DFT results

trigonal La2PBr2 (P-3m1) was studied in r²SCAN+rVV10, where its real part of the relative permittivity at 633 nm equals 3.0 and its imaginary part of the relative permittivity at 633 nm equals 3.7.
orthorhombic TiCuZnGa (Pmmm) was studied in r2SCAN meta-GGA, where its real part of the relative permittivity at 633 nm equals 1.5 and its imaginary part of the relative permittivity at 633 nm equals 12.
Within r2SCAN meta-GGA, BaPdZn (P213) is found to have a real part of the relative permittivity at 633 nm of -4.4 and an imaginary part of the relative permittivity at 633 nm of 14.
tetragonal Y2CoCuC (P4/mmm) was studied in r2SCAN meta-GGA, where its real part of the relative permittivity at 633 nm equals 2.7 and its imaginary part of the relative permittivity at 633 nm equals 14.
monoclinic Sr8IrGa2 (C2/m) was studied in r2SCAN meta-GGA, where its real part of the relative permittivity at 633 nm equals -2.6 and its imaginary part of the relative permittivity at 633 nm equals 14.
orthorhombic Ca5In2Ga2 (Cmce) was studied in r2SCAN meta-GGA, where its real part of the relative permittivity at 633 nm equals -2.5 and its imaginary part of the relative permittivity at 633 nm equals 15.
Within r2SCAN meta-GGA, MoPd3Cu2 (P4/mmm) is found to have a real part of the relative permittivity at 633 nm of -4.6 and an imaginary part of the relative permittivity at 633 nm of 26.
Within r2SCAN meta-GGA, tetragonal BaNi6P2 (P4/mmm) is found to have a real part of the relative permittivity at 633 nm of -5.5 and an imaginary part of the relative permittivity at 633 nm of 16.
Within r2SCAN meta-GGA, tetragonal Ti2MnRh2CuAl2 (P-4m2) is found to have a real part of the relative permittivity at 633 nm of 13 and an imaginary part of the relative permittivity at 633 nm of 27.
tetragonal ErNi4As2 (P4_2/mnm) was studied in r2SCAN meta-GGA, where its real part of the relative permittivity at 633 nm equals -2.2 and its imaginary part of the relative permittivity at 633 nm equals 15.
Within r²SCAN+rVV10, tetragonal La4CoSb2 (I4/mmm) is found to have a real part of the relative permittivity at 633 nm of 6.1 and an imaginary part of the relative permittivity at 633 nm of 12.
cubic SrMg2 (Fd-3m) was studied in r2SCAN meta-GGA, where its real part of the relative permittivity at 633 nm equals -13 and its imaginary part of the relative permittivity at 633 nm equals 6.0.
orthorhombic Co2Pd2Pt (Immm) was studied in r2SCAN meta-GGA, where its real part of the relative permittivity at 633 nm equals -12 and its imaginary part of the relative permittivity at 633 nm equals 24.
Within r2SCAN meta-GGA, fluorite-type PtIn2 is found to have a real part of the relative permittivity at 633 nm of -12 and an imaginary part of the relative permittivity at 633 nm of 5.3.
Within r2SCAN meta-GGA, hexagonal Hf6Sn2As (P-62m) is found to have a real part of the relative permittivity at 633 nm of 4.3 and an imaginary part of the relative permittivity at 633 nm of 24.
Within r2SCAN meta-GGA, tetragonal Nb5Al2Sb (I4/mcm) is found to have a real part of the relative permittivity at 633 nm of 4.2 and an imaginary part of the relative permittivity at 633 nm of 21.
GdCu2Zn3 (P6/mmm) was studied in r2SCAN meta-GGA, where its real part of the relative permittivity at 633 nm equals -9.3 and its imaginary part of the relative permittivity at 633 nm equals 13.
Ca2AgGa2 (C2/m) was studied in r2SCAN meta-GGA, where its real part of the relative permittivity at 633 nm equals -7.5 and its imaginary part of the relative permittivity at 633 nm equals 15.
Within r2SCAN meta-GGA, orthorhombic Ca2Pd5Si3 (Ibam) is found to have a real part of the relative permittivity at 633 nm of -11 and an imaginary part of the relative permittivity at 633 nm of 12.
Within r2SCAN meta-GGA, Sc3Zr3IrTe2 (P-62m) is found to have a real part of the relative permittivity at 633 nm of -0.83 and an imaginary part of the relative permittivity at 633 nm of 16.
Within r2SCAN meta-GGA, hexagonal Ca3In (P6_3/mmc) is found to have a real part of the relative permittivity at 633 nm of -10 and an imaginary part of the relative permittivity at 633 nm of 9.6.
Within r2SCAN meta-GGA, tetragonal In5Ga2 (P4/mbm) is found to have a real part of the relative permittivity at 633 nm of -46 and an imaginary part of the relative permittivity at 633 nm of 14.
orthorhombic MnFeAl2 (Pmmm) was studied in r2SCAN meta-GGA, where its real part of the relative permittivity at 633 nm equals 7.6 and its imaginary part of the relative permittivity at 633 nm equals 18.
BaYAu2Sb2 (P-3m1) was studied in r²SCAN+rVV10, where its real part of the relative permittivity at 633 nm equals 7.0 and its imaginary part of the relative permittivity at 633 nm equals 25.